First-principles data

When a 2D sheet of Sn$_{2}$SeTe is calculated with GW (G0W0 from r2SCAN), the freestanding-film absorptance A(589 nm) is 32.47 % and the freestanding-film absorptance A(193 nm) is 8.999 %.
We ran PBEsol on a sheet of Pb2SeTe (on the lattice of Sn2SeTe) and found that its freestanding-film absorptance A(589 nm) is 30.59 % and its freestanding-film absorptance A(193 nm) is 6.736 %.
When a 2D sheet of Mo$_{2}$S$_{2}$SeTe (+1.6% in-plane biaxial strain) is calculated with MGGAC, the freestanding-film absorptance A(589 nm) is 6.657 % and the freestanding-film absorptance A(193 nm) is 13.67 %.